- (0 1 0)-oriented Ni3Sn2Sb2 surface [Cm, monoclinic], t_film = 6.0 Å: GAM density of states within about 0.2 eV of the Fermi energy 0.588 states/eV per atom